Computed values

| compound | system | theory | remark | formation energy E_f of the defect with charge -3 for a Fermi level at the top of the valence band [eV] |
|---|---|---|---|---|
| GaAs | substitutional Rh impurity at the Ga site (RhGa), under the most favourable growth conditions for the dopant, Δμ_Rh = -0.93 eV and Δμ_Ga = -0.52 eV relative to the elemental phases | r2SCAN with HSE06 band edges | the defect may not keep this charge in a larger cell; not checked against measurements | 6.56 |